DFT-r2SCAN run on dangling bond on a germanium atom with two Ge and one O nearest neighbors, in the vicinity of the HfO2/Ge(001) interface, 0.4 Å into the Ge from interface 2, the lower (001) face of Ge against HfO2, total charge 0, reaction: Ge-H + H2O → Ge-OH + H2 (remark: one path at one site in one model; an end point may not be fully relaxed; may include a change elsewhere in the stack; more than one step, with one saddle converged; the path dips below its start; only H's modes are counted; not checked against measurements) finished: vibrational zero-point term in the forward activation barrier for ¹H = -0.158 eV, zero-point energy contribution to the forward reaction barrier for deuterium = -0.112 eV, zero-point correction to the reverse barrier with hydrogen = -0.030 eV, zero-point contribution to the barrier of the back reaction with deuterium = -0.022 eV, change in reaction energy due to zero-point energy, for hydrogen = -0.127 eV, reaction ZPE change, products minus reactants, with D = -0.090 eV
DFT-r2SCAN run on O vacancy near the amorphous Al2O3/amorphous SiO2 interface, 2.6 Å into the amorphous Al2O3 from interface 1, total charge +2, reaction: H in the O vacancy + H on a nearby anion → the vacancy + H2 (remark: one path at one site in one model; the H2 is bound to the site; only H's modes are counted, with one too many at the saddle; not checked against measurements) finished: vibrational zero-point term in the forward activation barrier for ¹H = -0.080 eV, zero-point energy contribution to the forward reaction barrier for deuterium = -0.057 eV, zero-point correction to the reverse barrier with hydrogen = -0.018 eV, zero-point contribution to the barrier of the back reaction with deuterium = -0.012 eV, change in reaction energy due to zero-point energy, for hydrogen = -0.063 eV, reaction ZPE change, products minus reactants, with D = -0.044 eV
DFT-r2SCAN run on an O vacancy near the interface of HfO2 on Si(001), 6.5 Å into the amorphous HfO2 from interface 1, the upper (001) face of Si against HfO2, total charge 0, reaction: the O vacancy + H2 → 2 H on its cations (remark: one path at one site in one model; the start was held apart, and is no minimum; the H2 is bound to the site; a doubtful saddle; no saddle lies above both ends; only H's modes are counted; not checked against measurements) finished: vibrational zero-point term in the forward activation barrier for ¹H = 0.000 eV, zero-point energy contribution to the forward reaction barrier for deuterium = 0.000 eV, zero-point correction to the reverse barrier with hydrogen = -0.049 eV, zero-point contribution to the barrier of the back reaction with deuterium = -0.035 eV, change in reaction energy due to zero-point energy, for hydrogen = 0.049 eV, reaction ZPE change, products minus reactants, with D = 0.035 eV
DFT-r2SCAN run on an O vacancy near the interface of SiO2 on Si0.75Ge0.25(110) strained to Si, 0.1 Å into the Si0.75Ge0.25 from interface 1, total charge +1, reaction: Si-H-Si → Si-Si + H on a nearby anion (remark: one path at one site in one model; the products have a lower arrangement; only H's modes are counted; not checked against measurements) finished: vibrational zero-point term in the forward activation barrier for ¹H = -0.073 eV, zero-point energy contribution to the forward reaction barrier for deuterium = -0.052 eV, zero-point correction to the reverse barrier with hydrogen = -0.176 eV, zero-point contribution to the barrier of the back reaction with deuterium = -0.125 eV, change in reaction energy due to zero-point energy, for hydrogen = 0.104 eV, reaction ZPE change, products minus reactants, with D = 0.073 eV
DFT-r2SCAN run on O vacancy near the amorphous La2O3/amorphous SiO2 interface, 5.9 Å into the amorphous SiO2 from interface 1, total charge +1, reaction: Si-H-Si → Si-Si + H on a nearby anion (remark: one path at one site in one model; the products have a lower arrangement; only H's modes are counted; not checked against measurements) finished: vibrational zero-point term in the forward activation barrier for ¹H = -0.065 eV, zero-point energy contribution to the forward reaction barrier for deuterium = -0.046 eV, zero-point correction to the reverse barrier with hydrogen = -0.155 eV, zero-point contribution to the barrier of the back reaction with deuterium = -0.110 eV, change in reaction energy due to zero-point energy, for hydrogen = 0.089 eV, reaction ZPE change, products minus reactants, with D = 0.063 eV
r²SCAN+rVV10 run on regular Al-O bond near the interface of amorphous Al2O3 on SnO(001), 1.5 Å into the amorphous Al2O3 from interface 1, total charge 0, reaction: Al-O + H2 → Al-H + H-O (remark: one path at one site in one model; only H's modes are counted, with one too many at the saddle; not checked against measurements) finished: vibrational zero-point term in the forward activation barrier for ¹H = -0.002 eV, zero-point energy contribution to the forward reaction barrier for deuterium = -0.001 eV, zero-point correction to the reverse barrier with hydrogen = -0.130 eV, zero-point contribution to the barrier of the back reaction with deuterium = -0.092 eV, change in reaction energy due to zero-point energy, for hydrogen = 0.129 eV, reaction ZPE change, products minus reactants, with D = 0.091 eV